| Compound | Space group | Theory | Surface energy σ [J m⁻²] |
|---|---|---|---|
| (210) cubic Ca₃F₃N surface | Pm3̄m | r2SCAN+rVV10 | 1.03 |